At the DFT (r2SCAN) level, fischesserite AuAg3Se2 shows an electronic part of the relative permittivity (εel) of 13.0, an ionic part of the relative permittivity of 9.27, a n of 3.61, a refractive index anisotropy (Δn) of 0.000, a sub-bandgap reflectance of 0.320 and an electronic polarizability volume of 24.1 Å³ per formula unit.